Simulation summary

1. initially bare TiN(100) after substitution of 8.4 N per nm², each by 3 F, cell area 0.71 nm²: r²SCAN+rVV10 (remark: a rebuilt layer, which a real surface needn't reach) mean net atomic charge (Bader) before modification, surface Ti that gains 1 added F neighbours 1.78 e, mean net atomic charge (Bader) after modification, surface Ti with 1 added F neighbours 1.89 e, initial mean bond distance to back-bonded N neighbors, intact bonds, for surface Ti that takes up 1 added F 2.110 Å, final mean length of surviving Ti–N back bonds at surface Ti coordinated by 1 added F 2.097 Å